DFT results

Within DFT-PBEsol, zinc blende hafnium carbide (+1.5% strain applied along the [001] axis) is found to have an elastic strain energy of 0.262 meV/atom and a uniaxial stress (tension positive) of 0.493 GPa.